| compound | system | functional | remark | Mo dopant magnetic moment [μ_B] |
|---|---|---|---|---|
| Mo at the Σ3(112)[1-10] symmetric tilt GB in fcc Cu | substituted for Cu, areal solute concentration 1.6 atoms/nm² | GGA-PBEsol | the functionals differ on the solute's moment | 0.00 |